beta-Si3N4 [P63/m], C_Si-P_Si pair, charge 0, spin 1/2, about C1 symmetry, nucleus: Si with 4 N at 1.72 to 1.76 Å, 2.73 Å from the atom with the most spin | HSE06 hybrid DFT (remark: the isotropic part lacks core polarization) | smallest-magnitude principal value of the ²⁹Si hyperfine tensor -45.7 MHz | median-magnitude eigenvalue of A(²⁹Si) -46.2 MHz | largest-magnitude principal component of A(²⁹Si) -53.6 MHz
4H-SiC [P63mc], O_C-V_Si pair, 4H polytype, charge -1, spin 1/2, on the hexagonal site of C and the quasi-cubic site of Si, about C1 symmetry, nucleus: Si with 4 C at 1.84 to 1.90 Å, 1.84 Å from the atom with the most spin | HSE06 hybrid DFT (remark: the isotropic part lacks core polarization) | smallest-magnitude principal value of the ²⁹Si hyperfine tensor 27.7 MHz | median-magnitude eigenvalue of A(²⁹Si) 30.5 MHz | largest-magnitude principal component of A(²⁹Si) 32.9 MHz
diamond cubic Si [Fd-3m], interstitial Hf, charge +2, spin 1, about C3v symmetry, nucleus: Si with 4 Si at 2.33 to 2.36 Å, 4.85 Å from the atom with the most spin, mean of 3 alike | HSE06 hybrid DFT (remark: the ground state is unsure; the isotropic part lacks core polarization) | smallest-magnitude principal value of the ²⁹Si hyperfine tensor -10.1 MHz | median-magnitude eigenvalue of A(²⁹Si) -10.3 MHz | largest-magnitude principal component of A(²⁹Si) -11.9 MHz
quartz (SiO2) [P3221], C_Si center, charge -1, spin 1/2, about C1 symmetry, nucleus: Si with 4 O at 1.61 to 1.63 Å, 2.63 Å from the atom with the most spin | HSE06 hybrid DFT (remark: this charge is never the stable one; the isotropic part lacks core polarization) | smallest-magnitude principal value of the ²⁹Si hyperfine tensor -14.6 MHz | median-magnitude eigenvalue of A(²⁹Si) -14.8 MHz | largest-magnitude principal component of A(²⁹Si) -20.7 MHz